crystal, symmetry, case, method, remark, result
reaction MoHCp2* → MoH(Cp)* + (Cp)* on Mo/N-terminated β-Mo2N(001), -, -, rev-vdW-DF2, this method puts whole depositions too far uphill, reaction energy (each species adsorbed separately) -0.48 eV
BaOs4Sb12, Im-3, r2SCAN structure, HSE06 + Boltzmann transport with a constant mean free path, the same calculation in r2SCAN missed its lab check, apparent carrier density from the size of the mean Hall coefficient at 295 K 0.863 ×10²² cm⁻³; Hall mobility at 295 K per nm of mean free path 1.88 cm²/(V s)
the aqueous equilibrium [Au(H2O)2]⁺ + NO3⁻ ⇌ [Au(NO3)(H2O)] + H2O, -, "ligand, in any protonation state: nitrate", r²SCAN-D4/SMD//B3LYP-D4 with 12 explicit outer waters, the same calculation in ωB97M-V/SMD missed its lab check; the method's mean absolute error on like measurements is 1.9 log units, log10 of the binding constant at 25 °C 0.5
"Si_Ta in ε-TaN(10-11) (N termination, site depth 3.3 Å)", -, -, RPBE on rescaled rev-vdW-DF2 geometries, the same calculation in rev-vdW-DF2 missed its lab check on pure metals, "substitution energy (Si taken from solid Si, Ta returned to solid Ta) 2.57 eV"